Compound & Symmetry & Theory & Intraband plasma frequency [eV] & Root-mean-square Fermi velocity [×10⁵ m/s] & Electrical resistivity times electron MFP [×10⁻¹⁶ Ω m²] & Smallest intraband plasma frequency [eV] & Highest plasma frequency ωp in any direction [eV] & ρλ along the most favorable axis [×10⁻¹⁶ Ω m²] \\
\hline
Sr2Ga2Al & #12 & r2SCAN meta-GGA & 2.62 & 3.85 & 29.7 & 1.61 & 3.39 & 17.3 \\